gas-phase dissociation Et2O⁺ → CH3CH2OCH2CH2⁺ (rearranged) + H, parent molecule: diethyl ether by ωB97M-V//ωB97X-D3(BJ) (remark: not checked against measurements) -> ΔE_diss(0 K) 0.71 eV
the reaction O2* → 2 O* on Ru(0001) precovered with 5.9 C2H5 per nm², 1.02 nm² cell by rev-vdW-DF2 (remark: this method missed its lab check on clean surfaces' barriers; no saddle was found on the path) -> E_max(proposed path) − E(separately adsorbed products) 3.93 eV
hexagonal boron nitride, Pd_i by HSE06 hybrid DFT (remark: a lower state may be missing; less sure for a partly filled d or f shell; a charge may not be stable; the host's gap may be too narrow; this method missed its lab check) -> (+1/+2) CTL above the VBM 0.08 eV, (+1/+2) CTL below the CBM 5.44 eV
gaseous Mo(N2), name: (dinitrogen)molybdenum by ωB97M-V//ωB97X-D3(BJ) -> Mo 5s character of the excess-electron orbital in the relaxed anion 96 %, RMS radius of the excess-electron orbital in the relaxed anion 2.8 angstrom
amorphous mixed oxide of indium, gallium and zinc in the atomic proportions 2:1:1, O atom (bonded to 3 In; 2.75 Å from the defect) at an O vacancy (charge +2; the missing O was bonded to 4 In; nearest metals In at 2.1 Å, In at 2.5 Å, In at 2.6 Å, In at 2.7 Å and Zn at 3.6 Å) by r2SCAN meta-GGA (remark: not checked against measurements; a learned potential made the glass; without the cell's charged background, about 0.2 eV higher per unit of positive charge; with the core hole its sign may differ) -> initial-state ΔBE(O 1s) vs. the O mean in the defect-free film 0.09 eV, ΔEB(O 1s, initial state) with respect to the same site in the defect-free cell 0.51 eV
cubic calcium fluoride, Na_Ca, in its lowest form at each charge by HSE06 hybrid DFT (remark: the supercell may bias an open shell's anisotropy; not checked against measurements) -> minimum dE_f/dε over defect orientations for biaxial tensile strain in the (001) plane, q = +1, EF at the VBM -73 meV/%, upper bound over defect orientations of the formation energy change per unit tensile biaxial strain in the (001) plane, charge +1, Fermi level at VBM -6 meV/%, dE_f/dε for uniaxial stress ∥ [110] (ε > 0 in tension, q = +1, EF = E_VBM, min. over orientations) -20 meV/%, maximum strain derivative of the defect formation energy over orientations, uniaxial tension along [110], charge state +1, Fermi level at the VBM 0 meV/%
Si dangling bond (backed by one Ge, one O and one Si) near the interface of HfO2/SiO2 on Si0.75Ge0.25(001) strained to Si, 0.6 Å into the Si0.75Ge0.25 from interface 1, the upper (001) face of Si0.75Ge0.25 against SiO2, total charge 0, reaction: Si-H + H2O → Si-OH + H2 by HSE06 hybrid DFT (remark: one path at one site in one model; the products have a lower arrangement; not checked against measurements) -> energy of the transition state relative to the final state 1.54 eV
gaseous AlMe(acac)⁺, singlet, cation of: (acetylacetonato)(methyl)aluminium by ωB97X-D3(BJ) -> Hirshfeld charge on Al 0.81 e, net Hirshfeld charge on the Me ligand -0.03 e, net Hirshfeld charge on the acetylacetonato ligand 0.23 e
w-AlN:Sc with Sc at 25% of cation sites, (0001) film at 0% biaxial strain, one quasi-random Al36Sc12N48 cell by r2SCAN meta-GGA (remark: the same calculation in HSE06 missed its lab check) -> theoretical energy band gap (counting any defect levels) 3.97 eV
wurtzite GaN with Sr on 8.33% of the cation sites and Zr on 8.33% of the cation sites, stress-free, one quasi-random Ga40Sr4Zr4N48 cell by r2SCAN meta-GGA (remark: not checked against measurements) -> a lattice parameter 3.288 angstrom, unit-cell dimension along the c axis 5.272 angstrom
a-InGaZnO4 obtained at a quenching rate of 270 K ps⁻¹, In atom (bonded to 6 O at 2.05 to 2.54 Å), defect-free, quenched sample 4 by r2SCAN with semicore states (remark: such values missed their lab check, which had only other elements; a learned potential made the glass) -> ¹¹⁵In NMR quadrupolar coupling parameter C_Q 138 MHz
Ca3Al2Ge2 (space group #71), r2SCAN structure, axes a < b < c by DFT (PBEsol) -> vF (Fermi-surface average) 5.07 ×10⁵ m/s